Computed values

compound; system; theory; remark; result
H_i point defect near the interface of a-HfO₂ on a-InGa₃Zn₂O₈; 1.2 Å deep in the amorphous InGa₃Zn₂O₈ measured from interface #2, number of bonds: 1 to O for charge +1 e, 2 to Zn for charge -1 e; TASK; "one site in one model; one charge is only metastable; the glass itself may hold the carrier; not converged with the cell's size; the same calculation in HSE06 missed its lab check"; defect level (+1/-1) above EV of a-InGa₃Zn₂O₈ 2.72 eV
O-deficient site (V_O) with added N close to the a-Al₂O₃/a-InGa₃Zn₂O₈ interface; at a depth of 1.1 Å in amorphous InGa₃Zn₂O₈ from interface 1; r²SCAN; "one site in one model; the glass itself may hold the carrier; includes a wider rearrangement of the stack; an unsure charge correction; its depth differs with its charge; the same calculation in HSE06 missed its lab check"; defect level (+4/+2) above EV of a-InGa₃Zn₂O₈ 0.86 eV